Calculated properties

We ran r2SCAN+rVV10 on the Ga_Ta defect in Ta₃SiC₄ in P4̄3m (doped with 16.7% gallium) (remark: doubtful: the average over energy may be far from the value at the Fermi level itself, and can even change the other way) and found that its mean density of states in a window of roughly ±0.4 eV centred on E_F is 0.438 states/eV per atom.
When the Bi_Sn defect in yuanjiangite (AuSn) (substituted fraction x = 1/16) is calculated with TPSS (remark: doubtful), the mean density of states in a window of roughly ±0.4 eV centred on E_F is 0.344 states/eV per atom.
We ran DFT-PBEsol on the neutral V_Hf defect in HfCoNiSi₂ (hafnium cobalt nickel silicide) in I4̄m2 (periodic cell with 25 atoms) and found that its mean density of states in a window of roughly ±0.4 eV centred on E_F is 0.672 states/eV per atom.
When niccolite (NiAs) is calculated with revPBE, the mean density of states in a window of roughly ±0.4 eV centred on E_F is 0.618 states/eV per atom.
When intermetallic Li₃Cd in Pm3̄m is calculated with DFT-PBE, the mean density of states in a window of roughly ±0.4 eV centred on E_F is 0.390 states/eV per atom, the Hill shear modulus is 10.36 GPa, the Hill-averaged Young's modulus is 26.87 GPa and the Hill-averaged Poisson ratio is 0.296.
We ran DFT-PBEsol on NbC (niobium carbide) in P6₃/mmc and found that its mean density of states in a window of roughly ±0.4 eV centred on E_F is 0.470 states/eV per atom.
We ran DFT (LDA) on MoP (molybdenum phosphide) in Amm2 (with +2% equibiaxial strain applied parallel to (101̄0)) and found that its mean density of states in a window of roughly ±0.4 eV centred on E_F is 0.417 states/eV per atom.
When the neutral V_Ni defect in LaNi₂P₂ (lanthanum nickel phosphide) in I4/mmm (periodic cell with 25 atoms) is calculated with rSCAN, the mean density of states in a window of roughly ±0.4 eV centred on E_F is 0.422 states/eV per atom.
We ran DFT-r2SCAN on the Y_Hf defect in HfB₂ (hafnium boride) in P3̄m1 (substituted fraction x = 1/18) and found that its mean density of states in a window of roughly ±0.4 eV centred on E_F is 0.068 states/eV per atom.
We ran DFT-PBEsol on Hf₂CN in P3̄m1 and found that its mean density of states in a window of roughly ±0.4 eV centred on E_F is 0.299 states/eV per atom.
We ran DFT-PBEsol on Ga substituting for Pb (8-fold site) in shandite-type Ni3Pb2Se2 in R-3m (25% Ga) (remark: doubtful) and found that its mean density of states in a window of roughly ±0.4 eV centred on E_F is 0.562 states/eV per atom, its spin polarisation in the vicinity of the Fermi level is -5.90 %, its total spin magnetic moment of the cell is 0.566 μ_B and its maximum site-projected spin moment is 0.112 μ_B.
We ran DFT-PBE on HfMoCN in P3 and found that its mean density of states in a window of roughly ±0.4 eV centred on E_F is 0.306 states/eV per atom.
We ran DFT-PBEsol on the neutral Coᵢ defect in CoNi₃Si₈ (cobalt nickel silicide) in Pmmm (periodic cell with 24 atoms) and found that its mean density of states in a window of roughly ±0.4 eV centred on E_F is 0.198 states/eV per atom.
When the B_C defect (site 2 of 3) in ordered Ta₀.₈Nb₀.₂C in R3̄m (doped with 6.67% boron) is calculated with DFT-PBEsol, the mean density of states in a window of roughly ±0.4 eV centred on E_F is 0.321 states/eV per atom.
We ran r2SCAN+rVV10 on the Sn_Ga defect in intermetallic Zr₃Nb₂Ga₃ in P6₃/mcm (substituted fraction x = 1/12) and found that its mean density of states in a window of roughly ±0.4 eV centred on E_F is 0.531 states/eV per atom.
When ordered HfSe₀.₂₅S₀.₇₅Te in P3m1 is calculated with PBE+D3(BJ), the mean density of states in a window of roughly ±0.4 eV centred on E_F is 0.207 states/eV per atom.